First-principles data

DFT (r2SCAN) gives B on Al's site next to Mg on Al's site in wurtzite AlN (P63mc) (charge -1, C1 symmetry) a bond length B-N (the shortest at the defect) of 1.586 Å and a net spin moment of 0 μB.

PBEsol at r2SCAN's lattice gives a complex of a Ca atom occupying a Ga lattice site and a B atom occupying a Ga lattice site in wurtzite gallium(III) nitride (charge state -1, Cs symmetry) (remark: the structure may be metastable in r2SCAN) a bond length B-N (the shortest at the defect) of 1.470 Å.